First-principles data

r2SCAN+rVV10 run on LiMgMnIn13GaAs16 (space group P1) finished: theoretical density = 5.36 g/cm3, energy relative to competing phases = 45 meV/atom, energy of cohesion = 3.20 eV atom⁻¹, total density of states (TDOS) at EF = 0.11 per eV per atom
DFT-r2SCAN run on MgPt3 (space group P63/mmc) finished: theoretical density = 16.59 g/cm3, energy relative to competing phases = 47 meV/atom, energy of cohesion = 5.27 eV atom⁻¹, total density of states (TDOS) at EF = 0.74 per eV per atom
r2SCAN+rVV10 run on AgHfIrS4 (space group Imma) finished: theoretical density = 7.26 g/cm3, energy relative to competing phases = 65 meV/atom, energy of cohesion = 5.19 eV atom⁻¹
SCAN run on rock-salt LaO (space group Fm-3m) finished: theoretical density = 7.59 g/cm3, total density of states (TDOS) at EF = 0.51 per eV per atom